Tl2Se5 (C2/m) was studied in PET-OMat-S (machine-learned potential), where its volume equals 29 Å³ per atom. RuY₃Ba (Pmma) was studied in PET-MAD-S 1.6 (machine-learned potential), where its volume equals 35 Å³ per atom.